{"formula": "orthorhombic TlGaSeTe", "sg": "Fmmm, No. 69", "xc": "DFT (PBE)", "remark": "doubtful: it includes the strain energy of another functional's geometry", "ΔE_f [eV atom⁻¹]": -0.44}
{"formula": "orthorhombic ordered Sn0.5Si0.5O2", "sg": "C222_1, No. 20", "xc": "SevenNet-0 (machine-learned potential)", "ΔE_f [eV atom⁻¹]": -2.09}
{"formula": "BaCuRuAs2", "sg": "I-4m2", "xc": "r²SCAN+rVV10", "remark": "doubtful: it includes the strain energy of another functional's geometry", "ΔE_f [eV atom⁻¹]": -0.61}
{"formula": "orthorhombic In2VPO8", "sg": "Amm2, No. 38", "xc": "MS2", "remark": "doubtful: it includes the strain energy of another functional's geometry", "ΔE_f [eV atom⁻¹]": -2.02}
{"formula": "monoclinic cadmium magnesium zinc telluride (CdMg2Zn2Te5)", "sg": "Pm, No. 6", "xc": "DFT-LDA", "remark": "doubtful: it includes the strain energy of another functional's geometry", "ΔE_f [eV atom⁻¹]": -0.54}
{"formula": "orthorhombic titanium vanadium oxide (TiVO4)", "sg": "Pmn2_1, No. 31", "xc": "DFT (PBE)", "ΔE_f [eV atom⁻¹]": -2.70}
{"formula": "rhombohedral BiSbTe3", "sg": "R3m, No. 160", "xc": "PBEsol+D3", "remark": "doubtful: it includes the strain energy of another functional's geometry", "ΔE_f [eV atom⁻¹]": -0.16}
{"formula": "tetragonal Sr-Pb compound Sr2Pb3", "sg": "P4/mbm, No. 127", "xc": "MACE-MPA-0 (machine-learned potential)", "ΔE_f [eV atom⁻¹]": -0.45}
{"formula": "ZrTi4N5", "sg": "Immm", "xc": "optB88-vdW", "remark": "doubtful: it includes the strain energy of another functional's geometry", "ΔE_f [eV atom⁻¹]": -1.91}
{"formula": "orthorhombic ZnCd3Te2Se2", "sg": "Fmm2, No. 42", "xc": "PET-MAD-S 1.6 (machine-learned potential)", "ΔE_f [eV atom⁻¹]": -0.67}
{"formula": "triclinic ordered Si2.25Ge0.75N4", "sg": "P1, No. 1", "xc": "DFT (PBE)", "remark": "doubtful: it includes the strain energy of another functional's geometry", "ΔE_f [eV atom⁻¹]": -0.82}
{"formula": "orthorhombic titanium vanadium oxide (Ti3VO8)", "sg": "C222, No. 21", "xc": "DFT (PBEsol)", "ΔE_f [eV atom⁻¹]": -2.96}
{"formula": "rhombohedral titanium tin tantalum sulfide (TiSnTaS6)", "sg": "R3, No. 146", "case": "2D slab, 1 layer", "xc": "r²SCAN+D3(BJ)", "ΔE_f [eV atom⁻¹]": -1.00}
{"formula": "trigonal Al2NP", "sg": "P3m1, No. 156", "xc": "LAK", "remark": "doubtful: it includes the strain energy of another functional's geometry", "ΔE_f [eV atom⁻¹]": -0.79}
{"formula": "Ga2Al4PAs5", "sg": "P3m1", "xc": "DFT (PBE)", "ΔE_f [eV atom⁻¹]": -0.46}
{"formula": "rhombohedral SnBiSbTe4", "sg": "R3m, No. 160", "xc": "PET-OMAD-S (machine-learned potential)", "remark": "doubtful: it includes the strain energy of another functional's geometry", "ΔE_f [eV atom⁻¹]": -0.21}
{"formula": "monoclinic indium aluminum phosphide (In2AlP3)", "sg": "Cc, No. 9", "xc": "DFT (PBEsol)", "ΔE_f [eV atom⁻¹]": -0.32}
{"formula": "monoclinic Ti-Nb-Co-Al compound Ti2NbCo4Al5", "sg": "Pm, No. 6", "xc": "DFT (PBEsol)", "ΔE_f [eV atom⁻¹]": -0.33}
{"formula": "Ta4NbC5", "sg": "R-3m", "xc": "PET-MAD-S 1.6 (machine-learned potential)", "ΔE_f [eV atom⁻¹]": -0.73}
{"formula": "monoclinic In2Ga3AlSb4As2", "sg": "Cm, No. 8", "xc": "vdW-DF", "remark": "doubtful: it includes the strain energy of another functional's geometry", "ΔE_f [eV atom⁻¹]": -0.14}
{"formula": "monoclinic Ga3P2As", "sg": "Cm, No. 8", "xc": "PET-OMat-S (machine-learned potential)", "ΔE_f [eV atom⁻¹]": -0.38}
{"formula": "rhombohedral Ta-Nb-Hg-Sn compound Ta3Nb3HgSn", "sg": "R3, No. 146", "xc": "SevenNet-l3i5 (machine-learned potential)", "ΔE_f [eV atom⁻¹]": 0.01}
{"formula": "triclinic Na6B2Se5S", "sg": "P1, No. 1", "xc": "DFT (PBEsol)", "ΔE_f [eV atom⁻¹]": -0.80}
{"formula": "cubic calcium magnesium oxide (CaMg3O4)", "sg": "Pm-3m, No. 221", "xc": "DFT (PBE)", "ΔE_f [eV atom⁻¹]": -2.61}